At the B2GP-PLYP-D3(BJ)//ωB97X-D3(BJ) level, gaseous Pd(CO) (name: carbonylpalladium) (remark: not checked against measurements) shows an ionization energy without geometry relaxation of 8.77 eV, an adiabatic ionization potential of 8.69 eV, a vertical EA of 0.47 eV, an EA_ad of 0.53 eV and a first VDE of the corresponding monoanion of 0.51 eV. According to transition-state theory on rev-vdW-DF2//r2SCAN+rVV10, the reaction Ru(tmm)(CO)3 → C7H5O3Ru* + H* (by C-H scission; Ru(tmm)(CO)3 = tricarbonyl(trimethylenemethane)ruthenium) at a full inhibitor layer of butanethiol (bound by BuSH → C4H9S* + ½ H2; 5.9 per nm²) on bare Mo(110) (1.54 nm² cell, gas at 10 Pa) (remark: not checked against measurements; from a constrained structure, not a true saddle; the final products' energy is unknown; the inhibitors move aside, over an unknown barrier; with estimated vibrations) has a log10 of the site-normalized net reaction rate in s⁻¹ at 150 °C, with competing channels neglected of -43.4, a log10 of the site-normalized net reaction rate in s⁻¹ at 250 °C, with competing channels neglected of -35.7 and a log10 of the site-normalized net reaction rate in s⁻¹ at 350 °C, with competing channels neglected of -30.4. At the PBEsol + Boltzmann transport with a constant relaxation time level, 1T-rhodium ditelluride (after r2SCAN structural relaxation) (remark: the same calculation in r2SCAN missed its lab check on Hall coefficients for a constant mean free path; without dispersion, so weakly bound layers or chains may lie too far apart) shows an initial slope dρ_H/dB of the ordinary Hall resistivity for B ∥ a at 295 K (negative if electron-like) of 0.142 ×10⁻¹⁰ m³/C, an ordinary weak-field Hall coefficient at 295 K with the field along the c axis (negative for electron-like carriers) of 1.42 ×10⁻¹⁰ m³/C and a directionally averaged low-field Hall coefficient R0 at T = 295 K of 0.569 ×10⁻¹⁰ m³/C. According to HSE06 on r2SCAN+rVV10 geometries, vacancy-compensated Mg-doped Pca2₁ ZrO2, Mg on 3.12% of cation sites and vacancies on 1.56% of O sites ((111) film, εxx = εyy = +1%, single SQS cell (Zr31MgO63), lowest unconstrained switching pathway found, 32 f.u. switched) (remark: not checked against measurements; its saddle is one of uniform reversal) has an energy barrier for polarization reversal of 22.8 meV per formula unit. According to RPBE//rev-vdW-DF2, the surface reaction RuCl4(ads) + Si(ads) → RuCl3(ads) + SiCl(ads) on Ru(0001) (remark: this method puts whole depositions too far uphill) has a reaction energy at infinite separation of the adsorbed species of -0.18 eV. According to r2SCAN+rVV10, Y-doped polar orthorhombic (Pca2_1) ZrO2 with Y on 6.25% of cation sites, compensating vacancies on 1.56% and uncompensated vacancies on 3.12% of the O sites (zero stress, single Zr30Y2O61 SQS, lowest-energy unconstrained switching path found, 32 f.u. reversed) (remark: not checked against measurements; the saddle is unconfirmed; a path that begins at a vacancy wasn't tried) has an energy barrier for polarization reversal of 43.5 meV per formula unit. According to B2GP-PLYP-D3(BJ)//ωB97X-D3(BJ), the removal of one chlorine atom from an isolated CdCl2 molecule to leave CdCl (remark: not checked against measurements) has a bond dissociation energy at 0 K of 3.80 eV. At the rev-vdW-DF2 level, SiHCH3 adsorbed on Co(0001) (remark: this method missed its lab check) shows a formation energy (gas-phase references: CH4, SiH4, H2) of -1.26 eV.